DFT results

MgPdPtSi (F-43m) / HSE / heat of formation -0.75 eV atom⁻¹
AsLi₂O₄Tl (I-42m) / GGA-PBEsol / Debye temperature from elastic wave velocities 243.9 K
CsHgKTe (F-43m) / PET-OMat-S (machine-learned potential) / polycrystalline longitudinal sound velocity 1.968 km s⁻¹ / aggregate shear-wave velocity V_S 1.045 km s⁻¹ / Debye temperature from elastic wave velocities 99.52 K
MgCu2S2 (R-3m) / GGA-PBEsol / heat of formation -0.63 eV atom⁻¹
BaAg2S2 (I41/amd) / TASK / calculated minimum direct energy gap 3.338 eV
BrCl₂NbO (C2/m), at a pressure of 4 GPa / HSE06+D3(BJ) / volume 20.4 Å3/atom
BaCd₂Cs₂O₄ (C2/m) / GGA-PBEsol (remark: without LO-TO splitting) / maximum zone-center phonon frequency (no LO-TO splitting) 478 cm-1
Au₃SbSe₄ (I-42m) / GGA-PBEsol / B_0 67 GPa
ordered CaSe₀.₇₅Te₀.₂₅ (I4/mmm) / GGA-PBEsol / calculated minimum direct energy gap 1.713 eV
K2NaP (F-43m) / GGA-PBEsol / lowest optical phonon frequency at Γ (imaginary shown as negative) 100.7 cm-1 / optical anisotropy Δn (n_e − n_o) 0.000
AgAlSiTe₄ (I-4) / r²SCAN / calculated E_gap 1.51 eV
Ba₂O₃Sr (Immm) / HSE / calculated E_gap 3.55 eV
CuNiRhTa (I-4m2) / MACE-MPA-0 (machine-learned potential) / elastic stiffness coefficient c44 121.8 GPa / ν (Hill average) 0.318 / polycrystalline longitudinal sound velocity 5.350 km s⁻¹ / aggregate shear-wave velocity V_S 2.766 km s⁻¹ / Debye temperature from elastic wave velocities 385.4 K
Ag₃K₃P₂ (R-3m) / PBEsol+SOC (remark: doubtful: it includes the strain energy of another functional's geometry) / heat of formation -0.32 eV atom⁻¹
AgSSb (C2/m), at a pressure of 1.5 GPa / PET-MAD-S 1.6+D3(BJ) (machine-learned potential) / volume 22.6 Å3/atom
Ag2Ga3 (P-3m1) / HSE / calculated E_gap 0.00 eV
HfLi₂MgSe₄ (P2/m) / PET-OMAD-S+D3(BJ) (machine-learned potential) / volume 18.8 Å3/atom
ordered Nb₀.₂₅Ta₀.₇₅ (P4/mmm) / PET-OMAD-S (machine-learned potential) / polycrystalline shear modulus in the Voigt-Reuss-Hill approximation 22.45 GPa / Young's modulus (Voigt–Reuss–Hill average) 64.49 GPa / elastic stiffness coefficient c11 198.7 GPa / elastic stiffness coefficient c12 150.9 GPa / elastic stiffness coefficient c13 154.4 GPa / elastic stiffness coefficient c33 197.0 GPa
Br₂ClRb₃ (P-3m1), at a pressure of 0.5 GPa / GGA-PBEsol (remark: without LO-TO splitting) / maximum zone-center phonon frequency (no LO-TO splitting) 140 cm-1
BiO₄Y (C2/c) / PET-OMat-S (machine-learned potential) / lowest optical phonon frequency at Γ (imaginary shown as negative) 98.29 cm-1
stannite BeCu2SnSe4 (I-42m) / MS-PBEl (remark: doubtful: it includes the strain energy of another functional's geometry) / heat of formation -0.35 eV atom⁻¹
CsIF6 (R-3) / r²SCAN (remark: doubtful: two programs disagree under PBEsol) / lowest optical phonon frequency at Γ (imaginary shown as negative) -76.10 cm-1
CaMgSe₂ (C2/m) / r2SCAN+D3(BJ) / average high-frequency dielectric constant 4.411 / orientationally averaged refractive index in the long-wavelength limit 2.100
BiCs₂PSr₂ (P4mm) / r²SCAN (remark: without LO-TO splitting) / maximum zone-center phonon frequency (no LO-TO splitting) 177 cm-1